Simulation summary

With PBEsol ΔSCF on HSE06 geometries, we obtain for an O atom (bonded to 3 Zr at 2.01 to 2.17 Å; 2.4 Å from the defect's centre; 1.5 Å into the amorphous ZrO2 from the interface) at an O vacancy (charge -1; spin moment 1 μB; 0.1 Å into the amorphous Al2O3 from the interface) in a stack of amorphous Al2O3 with an amorphous ZrO2 overlayer (remark: atoms' shifts narrowly missed their lab check; one small model of the interface; the mean of any spin-split line) an O 1s chemical shift relative to the same atom in the absence of the defect of 0.03 eV.

With r²SCAN+rVV10, we obtain for a Si dangling bond (backed by three C) near the interface of nitrided SiO2 on the polar faces of 4H-SiC (0.7 Å into the 4H-SiC from interface 1, the Si face, (0001), of 4H-SiC against nitrided SiO2, total charge 0, reaction: Si-H + HF → Si-F + H2) (remark: one path at one site in one model; the products have a lower arrangement; not checked against measurements) an energy of the reaction end point, taking the isolated charge-neutral passivated site plus HF(g) as zero of -1.25 eV.

With HSE06, we obtain for In on Hf's site next to Ti on Hf's site in monoclinic HfO2 (space group P21/c) (in its lowest form at each charge) (remark: the pair may not be bound; the supercell may bias an open shell's anisotropy; its two charges lie on unlike sites or axes; not checked against measurements) a (-2/-3) charge transition level above the VBM at -1.5% hydrostatic volume change of 5.597 eV, a (-2/-3) charge transition level above the VBM at +1.5% hydrostatic volume change of 5.384 eV, a thermodynamic transition level ε(-2/-3) relative to the valence band maximum under -2% biaxial strain in the (001) plane of 5.757 eV, a thermodynamic transition level ε(-2/-3) relative to the valence band maximum under +2% biaxial strain in the (001) plane of 5.229 eV, a Fermi level above E_V at which the stable charge state changes between -2 and -3, at -1% strain under uniaxial stress along [100] of 5.564 eV and a Fermi level above E_V at which the stable charge state changes between -2 and -3, at +1% strain under uniaxial stress along [100] of 5.403 eV.

With rev-vdW-DF2//r²SCAN+rVV10, we obtain for aniline adsorbed on α-cristobalite SiO2(101) with 4.9 OCH3 per nm² (coverage 0.61 × 10¹⁴ cm⁻², molecular state) (remark: not checked against measurements; at best metastable, as a reacted form is lower in r2SCAN+rVV10) an adsorption energy (negative if bound) of -0.57 eV.

Calculations on the ligand transfer F* + Hhfac → hfac* + HF, which hands hfac to a top Sn atom (originally bonded to 5 O and 1 F) on fluorinated (110) surface of rutile SnO2 bearing 9.3 F atoms per nm² (1.29 nm² surface cell) with rev-vdW-DF2//r²SCAN+rVV10 (remark: not checked against measurements; its electronic state is in doubt; sensitive to the slab's thickness) yield an E_rxn, isolated reactants to isolated products of 0.58 eV and an energy to desorb the gaseous product of 0.31 eV.

Calculations on vanadium incorporated on the Al sublattice in wurtzite aluminium nitride (space group P63mc, No. 186) (charge -1, spin 3/2, about C1 symmetry, nucleus: Al with 4 N at 1.83 to 1.91 Å, 3.11 Å from the atom with the most spin) with r²SCAN on HSE06 geometries yield an e²qQ/h of ²⁷Al of -5.00 MHz and an integrated spin magnetization in the atom's Voronoi volume of 0.033 electrons.

With harmonic transition-state theory on optB88-vdW//rev-vdW-DF2, we obtain for the cleavage of one Br atom from adsorbed SiBr2 to form SiBr* and Br* on the Sc/Si termination of ScSi(010) (axes chosen so that c < a < b) (remark: the same calculation in rev-vdW-DF2 missed its lab check on barriers; no saddle was found on the path) a log10 of the forward rate constant in s⁻¹ at 200 °C of 13.0, a log10 of the forward rate constant in s⁻¹ at 300 °C of 13.1, a log10 of the forward rate constant in s⁻¹ at 400 °C of 13.1 and a base-10 logarithm of the reactive sticking coefficient at 300 °C of 0.0.

Calculations on the reaction Y* + 3 Hdmae(g) → Y vacancy holding 3 H + Y(dmae)3(g) (dmae = 2-dimethylaminoethoxide) at a top Y atom (originally bonded to 5 O) on bare bixbyite Y2O3(111) (1.94 nm² cell) with ωB97M-V//r²SCAN+rVV10 (remark: r2SCAN+rVV10 missed its lab check on which materials etch) yield an overall reaction energy per atom removed of -0.28 eV.

With r²SCAN, we obtain for an O vacancy near the interface of Al2SiO5 on GaN(0001) (1.1 Å into the amorphous Al2SiO5 from interface 2, the N face, (000-1), of GaN against Al2SiO5) (remark: one site in one model; one charge is only metastable; a lower structure may be missing; the same calculation in HSE06 missed its lab check) an E_t − E_v (+2/+1), GaN of 2.43 eV.

With r²SCAN, we obtain for Se incorporated on the O sublattice in rhombohedral yttrium oxide fluoride (space group R-3m, No. 166) a Bader charge of the Se atom in charge state -3 of -1.25 e and a Bader charge of the Se atom in charge state -4 of -1.27 e.

With LDA, we obtain for gallium-doped Hf0.25Zr0.75O2 in the polar Pca2_1 phase, Ga on 6.25% of cation sites with compensating V_O on 1.56% of O sites (fully relaxed, one Zr23Hf7Ga2O63 special quasirandom structure (SQS), single-domain, x_1 along the long axis and x_3 along P, with P referenced to fluorite) (remark: not checked against measurements) a C44 of 70 GPa, a C55 of 66 GPa and a C66 of 106 GPa.

Calculations on a C atom (in C2H6AlO; bonded to 2 H, C and Al) of the adsorbed product of the step O-AlEt2* + H2O → O-AlEt(OH)* + C2H6 (earlier: AlEt3 monomer binds at O-H and loses Et as C2H6) on amorphous InGaZnO4 bearing 6.9 OH groups per square nanometer (adsorption density 0.86 nm⁻²) with r²SCAN ΔSCF on r²SCAN+rVV10 geometries (remark: not checked against measurements; one small patch, and a learned potential made the glass; the surface is metastable, as it has a lower form; the product may have lower forms) yield a C 1s binding energy shift relative to C bonded to 2 H, C and Al in gas-phase triethylaluminum of -1.54 eV, an initial-state contribution to the C 1s core-level shift relative to C bonded to 2 H, C and Al in gaseous AlEt3 of -0.82 eV and a core-hole screening contribution to the C 1s BE shift, referenced to C bonded to 2 H, C and Al in gaseous Al(C2H5)3 of -0.72 eV.

With r²SCAN ΔSCF on r²SCAN+rVV10 geometries, we obtain for a Cl atom (bonded to Cl, and to Al of the surface) of intact adsorbed Cl2 on amorphous Al2O3 surface at a coverage of 7.2 F atoms per nm² (adsorption density 0.90 nm⁻²) (remark: not checked against measurements; one small patch, and a learned potential made the glass; the surface is metastable, as it has a lower form) a chlorine 2p3/2 binding energy shift excluding final-state relaxation (measured from Cl bonded to one neighbouring Cl in Cl2 vapour) of 1.50 eV.

With PBEsol, we obtain for a 2-atom Ta cluster on monolayer 1T-SnS2 (lowest form found, including any reaction with the surface) (remark: the same calculation in r2SCAN+rVV10 missed its lab check; it reacts with the surface, and a lower structure may well be missing) a −E_form per atom of the adsorbed cluster, relative to isolated adatoms (positive = stable) of 0.70 eV, an excess energy per atom relative to the bulk metal of 0.33 eV and a binding energy per atom relative to free atoms (positive = bound) of 8.61 eV.

Calculations on (La, V) co-doped monoclinic Hf0.5Zr0.5O2 (P21/c) with 9.38% La and 9.38% V on the cation sites (zero stress, one Hf13Zr13La3V3O64 special quasirandom structure (SQS)) with r²SCAN+rVV10 yield a direction-averaged clamped-strain static permittivity of 24.4, a smallest principal static relative permittivity, strain-clamped of 19.4, an intermediate principal static dielectric constant at constant strain of 25.7 and a greatest principal value of the static relative permittivity tensor at zero strain change of 28.2.

Calculations on a shorted capacitor of polar (Pca21) ZrO2 (001) between W(110) electrodes (8 cation planes thick, bcc W strained to fit the film, abrupt single-domain model, polarization counted from cubic fluorite, with 1/2 O removed and 1/2 N added for each outermost cation at its top interface, polarized toward the top interface) with r²SCAN+rVV10 (remark: not checked against measurements) yield an electron barrier shift ΔΦ_e at the upper interface (nonstoichiometric minus stoichiometric) of -0.58 eV.

Calculations on the aqueous oxidation of the Si-P bond of SiH2(OH)-PH2 (a cluster model of phosphorus-doped silicon) by H2O2 with HCl (+3 explicit H2O, [etchant] = 1 mol/L, preassociated, alternative to the lowest path, stepwise oxidation) with DLPNO-CCSD(T)/CBS//B3LYP-D4 plus ωB97M-V/SMD solvation (remark: this method missed its lab check) yield a largest free energy barrier at 25 °C measured from the reactants or any preceding minimum of 91.0 kJ/mol.

Calculations on the gas-phase ligand exchange MoI4 + Zn(C2H5)2 → Mo(C2H5)I3 + Zn(C2H5)I with CCSD(T)//ωB97X-D3(BJ) (remark: not checked against measurements) yield an enthalpy change from reactants to products at 298 K of -56.7 kJ/mol.

Calculations on the Ir(111)/Pca2_1-Hf0.5Zr0.5O2(111)/Ir(111) junction in short circuit (6 cation planes thick, ordered alloy, fcc Ir strained to fit the film, abrupt single-domain model, polarization counted from cubic fluorite, with 1/2 H added for each outermost cation at its top interface, polarized away from the top interface) with r²SCAN+rVV10 (remark: not checked against measurements) yield an electron barrier shift ΔΦ_e at the upper interface (nonstoichiometric minus stoichiometric) of 0.07 eV.

Calculations on one impact of a neutral 35 eV Ar atom on β-Si3N4(0001) (clean, reconstructed surface) (normal incidence, aimed 0.1 Å from the highest atom (N), path passing 0.10 Å from N at the top and 1.47 Å from Si 0.6 Å below the top, slab at 0 K) with r²SCAN molecular dynamics (remark: the slab is thin for this impact; one trajectory, not a mean) yield an Ar projectile depth at deepest penetration (from the topmost host atom, positive downward) of 0.98 Å.

Calculations on AlH3(N(CH3)3) adsorbed on Al/Ir-terminated IrAl(110) precovered with 15.6 Ir per nm² (surface cell area 1.02 nm²) with rev-vdW-DF2 (remark: this method missed its lab check on clean surfaces; a bond is so stretched that an adsorbate may be little more than its pieces; an adsorbed state may be short-lived; it may split as it lands) yield an adsorption energy E_ads (negative = bound) of -4.03 eV.

Calculations on gaseous Zn(NCO)2 (name: bis(isocyanato)zinc) with binary-encounter-Bethe (BEB) theory on G0W0 levels//ωB97X-D3(BJ) (remark: not checked against measurements) yield a σ_ion (total, electron impact, 100 eV) of 11.7 Å², a σ_ion (total, electron impact, 200 eV) of 10.4 Å², a σ_ion (total, electron impact, 500 eV) of 6.80 Å² and a σ_ion (total, electron impact, 1000 eV) of 4.35 Å².

With r²SCAN, we obtain for a Zn atom (bonded to 4 O; 3.23 Å from the defect) at interstitial H (charge +1; as a hydroxyl; nearest metals Zn at 2.3 Å, Zn at 2.4 Å, In at 2.7 Å, Zn at 2.9 Å and Zn at 3.2 Å) in a-InZnO (In:Zn = 1:3) (remark: such values missed their lab check; a learned potential made the glass; includes a lasting rearrangement of the glass) a ⁶⁷Zn NMR quadrupolar coupling parameter C_Q of -15.1 MHz and an asymmetry parameter of the nuclear quadrupole interaction of 0.69.

With r²SCAN, we obtain for a Ga atom (with a share of the trapped electrons; neighbours O at 1.94, 1.97, 2.01 and 2.04 Å; nearest metal Ga at 2.52 Å; 1.43 Å from the defect) at an O vacancy (charge 0; the missing O was bonded to 3 Ga; nearest metals Ga at 1.4 Å, Ga at 1.7 Å, Ga at 2.3 Å, Ga at 3.3 Å and Ga at 3.4 Å) in amorphous form of Ga2O3 (remark: such values missed their lab check; a learned potential made the glass; includes a lasting rearrangement of the glass) a ⁷¹Ga quadrupolar coupling constant C_Q of -16.9 MHz and an asymmetry parameter of the nuclear quadrupole interaction of 0.88.

Calculations on the etch step *Zr + *OH + HI(g) → *Zr-I + H2O(g) (HI turning OH into H2O) on hydroxylated monoclinic ZrO2(001) slab with 7.5 bridging OH per square nanometre (1.07 nm² surface cell) with r²SCAN+rVV10 yield a zero-point energy term ΔZPE in the reaction barrier from the adsorbed state of 0.00 eV, a zero-point vibrational energy (ZPVE) contribution to the transition state energy relative to isolated reactants of 0.03 eV, a ZPE(adsorbed reactant state) − ZPE(separated reactants) of 0.03 eV and a zero-point energy correction to the reaction energy from separated reactants to separated products of 0.06 eV.

With transition-state theory on RPBE with r²SCAN+rVV10's prefactor, we obtain for an isolated Co adatom on one Re layer pseudomorphic with Ru(0001) (remark: not checked against measurements; the added element's arrangement is assumed) a k_hop per path along the easiest direction (T = 25 °C) of 5.8e+07 s⁻¹, a k_hop per path along the easiest direction (T = 100 °C) of 5.1e+08 s⁻¹, a k_hop per path along the easiest direction (T = 250 °C) of 6e+09 s⁻¹ and a k_hop per path along the easiest direction (T = 400 °C) of 2.3e+10 s⁻¹.

Calculations on gaseous CaBr2 (name: calcium dibromide) with binary-encounter-Bethe (BEB) theory on Hartree-Fock orbitals with an ωB97M-V threshold (remark: this method missed its lab check) yield a maximum total electron ionization cross section σ_max of 12.2 Å².

Calculations on Rh incorporated on the In sublattice in cubic indium monophosphide (space group F-43m, No. 216) (ground-state configuration in each charge state) with DD-r²SCAN yield a lowest eigenvalue of the elastic dipole tensor in charge state +1, with the Fermi level at the VBM (positive for lattice expansion) of -9.1 eV, a middle eigenvalue of the elastic dipole tensor, charge state +1, E_F at the valence band maximum (positive for lattice expansion) of -8.5 eV and a largest principal elastic dipole component, q = +1, Fermi level referenced to and set at the VBM (positive sign for lattice dilation) of -3.1 eV.

With r²SCAN, we obtain for an O atom (bonded to 1 Ga and 3 Zn; 3.35 Å from the defect) at interstitial H (charge -1; as H on metal; nearest metals Ga at 1.6 Å, Zn at 2.5 Å, Zn at 3.0 Å, Zn at 3.1 Å and Zn at 3.2 Å) in amorphous Ga-Zn oxide (Ga:Zn = 2:1) (remark: not checked against measurements; a learned potential made the glass; usually not the lowest form at this charge; without the cell's charged background, about 0.2 eV higher per unit of positive charge; with the core hole its sign may differ) an initial-state ΔBE(O 1s) vs. the O mean in the defect-free film of 0.47 eV and an O 1s binding energy shift in the initial-state approximation, relative to the same atom without the defect of 0.08 eV.

Calculations on one Pb atom on free-standing monolayer 1H-TaS2 with O in place of one S of the upper face with rev-vdW-DF2 (remark: not checked against measurements) yield a top-to-bottom penetration barrier (E_b) from the as-landed adsorbed state of 5.10 eV and an activation energy for passing through the sheet from below, starting from the landing site of 5.06 eV.

With r²SCAN+rVV10, we obtain for a Cl atom (in Cl3Zr; bonded to Zr, and to La of the surface; accepting 2 H bonds from O; one of 2 alike) of the adsorbed product of the step O-H* + ZrCl4 → O-ZrCl3* + HCl on hydroxylated hexagonal La2O3(0001) surface at a coverage of 10.0 OH nm⁻² (adsorption density 0.83 nm⁻²) (remark: one of several forms of this termination; the surface is metastable, as it has a lower form; the product may have lower forms) a length of the Cl–Zr bond of 2.52 Å, an adsorbate–substrate bond distance d(Cl–La) of 3.46 Å, a min. accepted H-bond length (H···A, donor O) of 2.47 Å and a height above the topmost non-hydrogen atom of the adsorbate-free surface of 1.6 Å.

Calculations on an O atom (bonded to 1 In and 2 Ga; 3.18 Å from the defect) at interstitial H (charge +1; as a hydroxyl; nearest metals Ga at 2.5 Å, Ga at 2.6 Å, Ga at 2.6 Å, Ga at 3.1 Å and Ga at 3.2 Å) in amorphous InGaZnO_x (In/Ga/Zn molar ratio 1/4/1) with LAK on r²SCAN geometries (remark: such values missed their lab check; a learned potential made the glass) yield an electric quadrupole coupling constant C_Q of the O-17 nucleus of 3.86 MHz.